DFT results

formula & space group & functional & result \\
\hline
SmIr2B2 & Fddd & r2SCAN & resistivity times mean free path along worst axis 21.4 ×10⁻¹⁶ Ω m² \\
VCrB & Pnma & r2SCAN & formation energy -0.49 eV/atom \\
Ca3TeSe2 & Immm & HSE06 & theoretical least direct gap 3.00 eV; theoretical band gap with spin-orbit coupling 2.33 eV; theoretical least direct gap with spin-orbit coupling 2.89 eV \\
LiAgCu2Br4 & I-42m & r²SCAN+rVV10 & theoretical band gap 1.39 eV \\
CsNpGeI6 & C2 & r²SCAN+U & magnetisation 0.099 T \\
NiAu2Bi4 & R-3m & r²SCAN+rVV10 & mean interband ε2 from 800 to 2500 nm 58 \\
SrTi2Pt2 & I4/mmm & r2SCAN & states at the Fermi level per eV per atom of its element (Sr 4d) 0.58; states at the Fermi level per eV per atom of its element (Ti 3d) 0.86; states at the Fermi level per eV per atom of its element (Pt 5d) 0.10 \\
Ni8ZnGe2 & C2/m & r2SCAN & interband ε2 (3 eV) 9.3; interband ε2 (5 eV) 8.5 \\
BaIn2Al2 & P4/nmm & r2SCAN & permittivity at 633 nm (ε1) 2.2; permittivity at 633 nm (ε2) 30 \\
Cs2Rb3InCl6 & C2/m & r²SCAN+rVV10 & electron mass (along b) 0.52 m_e; electron mass (along c) 0.78 m_e; electron mass (normal to the bc plane) 4.2 m_e \\
WNiRu2 & P4/mmm & r2SCAN & nearest neighbours (Ni–Ru) 2.64 Å; nearest neighbours (W–Ru) 2.64 Å \\
NaLi2RuH5 & Immm & HSE06 & theoretical band gap 2.31 eV \\